* Al₄Pt₂Ti (R-3m, #166), +1.5% biaxial strain parallel to (11-20), zero out-of-plane strain: DFT (PBEsol) magnetic moment 0.10 Bohr magnetons per atom
* PdSi₂Zr₂ (P4/mbm, #127): SevenNet-0 (machine-learned potential) cell volume per atom 17.1 Å^3/atom
* Ar (Fm-3m, #225), at a pressure of 4.5 GPa: r²SCAN+D3(BJ) cell volume per atom 25.4 Å^3/atom
* Al₃Si₂Y₂ (C2/m, #12), -3.6% isotropic strain within the (100) plane: mBEEF density of states within about 0.2 eV of the Fermi energy 0.271 states/eV per atom
* HfPdCu (I4mm), -1.5% biaxial strain in the (110) plane, other dimensions held: HISS computed E_g 0.00 eV
* CoAg (R-3m), -0.8% biaxial strain in the (0001) plane: DFT (PBEsol) cell volume per atom 13.6 Å^3/atom
* CuFSeSr (P4/nmm, #129), +1.5% biaxial strain parallel to (001), zero out-of-plane strain: hybrid DFT (HSE06) threshold energy for strong absorption (10 per micrometer) 3.469 eV, reflectivity R(λ = 589 nm) 17.44 %, n at 589 nm 2.434, extinction coefficient κ (λ = 589 nm) 0.000, n at 193 nm 1.993, extinction coefficient κ (λ = 193 nm) 1.067
* Al₅HfNi₂ (I4/mmm, #139), -4.5% biaxial strain parallel to (001), zero out-of-plane strain: HSE12s density of states within about 0.2 eV of the Fermi energy 0.193 states/eV per atom
* Pb₅Se₄SnTe₂ (Pm, #6): PET-MAD-S 1.6 (machine-learned potential) formation enthalpy -0.46 eV per atom
* ordered Cd₀.₂Hg₀.₆Mg₀.₂Se (Imm2, #44): PET-MAD-S 1.6 (machine-learned potential) formation enthalpy -0.60 eV per atom
* Zr3ZnP (Cmcm): PET-MAD-S 1.6 (machine-learned potential) (remark: doubtful: it relaxed to a cell whose proportions differ from the given one's by over 8%) bulk modulus B_0 116 GPa
* ordered ZnS₀.₂Te₀.₈ (I-4, #82): hybrid DFT (HSE06) formation enthalpy -0.66 eV per atom